Calculations on InSb-IV in Cmcm, No. 63 with r²SCAN+rVV10 yield a ΔE for the lowest-energy site swap of two unlike atoms of 0.43 eV.

Calculations on orthorhombic ZnSnP14 in Pnma, No. 62 with HSE06 yield a ΔE for the lowest-energy site swap of two unlike atoms of 1.95 eV.

Calculations on orthorhombic BaYAgSe3 in Cmcm, No. 63 with r2SCAN yield a ΔE for the lowest-energy site swap of two unlike atoms of 1.97 eV.

With r²SCAN+rVV10, we obtain for monoclinic CsAg2InS3 in P2_1/c, No. 14 a ΔE for the lowest-energy site swap of two unlike atoms of 1.26 eV.

With r²SCAN+rVV10, we obtain for Ho2ZnSb4 in P-4m2 a ΔE for the lowest-energy site swap of two unlike atoms of 2.01 eV.

With r2SCAN, we obtain for monoclinic AgPtO2 in P2/m, No. 10 a ΔE for the lowest-energy site swap of two unlike atoms of 1.74 eV.

Calculations on hexagonal YCuIn in P-62m, No. 189 with r2SCAN yield a ΔE for the lowest-energy site swap of two unlike atoms of 0.82 eV.

With r2SCAN, we obtain for Zr3AlN in Cmcm (elements: metals) a ΔE for the lowest-energy site swap of two unlike atoms of 3.31 eV.

With r²SCAN+rVV10, we obtain for monoclinic AgZnGaTe3 in Cm, No. 8 a ΔE for the lowest-energy site swap of two unlike atoms of 0.17 eV.

With r2SCAN, we obtain for orthorhombic Na3AlAs2 in Ibam, No. 72 a ΔE for the lowest-energy site swap of two unlike atoms of 1.53 eV.

Calculations on Fe7Ga in I4/mmm with r2SCAN yield a ΔE for the lowest-energy site swap of two unlike atoms of -0.12 eV.

With r2SCAN, we obtain for Bi6MoO12 in R-3 (elements: metals) a ΔE for the lowest-energy site swap of two unlike atoms of 0.69 eV.